Calculated properties

With WC, we obtain for TaGaP [P-62m] a computed band gap of 0.00 eV.
Calculations on ordered MgSn₀.₅Si₀.₅As₂ [I-4] with HSE06 hybrid DFT yield a computed band gap of 1.84 eV.
With PBE0@PBE, we obtain for orthorhombic tridymite (SiO2) [C2221] a computed band gap of 8.10 eV. Measurements on SiO2 (amorphous, fused silica) find a band gap of 9.0 eV (298 K).
With WC, we obtain for a 2D form of ordered TiPtS₂Te₁.₅Se₀.₅ (with the lattice vectors of Sn₂Pt₂S₄Te₃Se) a computed band gap of 0.00 eV.
With DFT (PBE), we obtain for In4Ga2Sb3As3 [Cm] a computed band gap of 0.00 eV.
Calculations on Na₆SbBi [P-6m2] (+1% strain applied along the [0001] axis) with PBE0 yield a computed band gap of 1.17 eV.
Calculations on diamond cubic silicon [Fd-3m] with DFT (PBEsol) yield a computed band gap of 0.47 eV. Experiment gives Si (Fd-3m) a band gap of 1.11 eV (diamond, 298 K).
Calculations on HfSnS₄ [P4/mmm] (at 1 GPa) with DFT-LDA yield a computed band gap of 0.00 eV.
Calculations on Ga4AsN3 [P-43m] with r2SCAN0 (remark: doubtful: the k-mesh, or the interpolation on it, may be too coarse) yield a computed band gap of 0.89 eV.
Calculations on 2H-silicon carbide (under uniaxial strain of -1.5% in the [0001] direction, other dimensions fixed) with GW (G0W0@PBE) yield a computed band gap of 3.15 eV. When unstrained SiC (2H, P63mc) is measured, the band gap is 3.2 eV.
With DFT (PBEsol), we obtain for fluorite titania a computed band gap of 1.06 eV. Experimentally, TiO2 (anatase, I41/amd) has a band gap of 3.2 eV (bulk value).
With r2SCAN meta-GGA, we obtain for FeCoNiSi6 [Imm2] a computed band gap of 0.00 eV.